DFT results

At the SevenNet-0+D3(BJ) (machine-learned potential) level, Hf3TiS4Se4 (Pm) shows a formation energy of -1.5 eV per atom.
At the r²SCAN level, intermetallic Hf2Fe2Cu (C2/c) shows a formation energy of 0.1 eV per atom.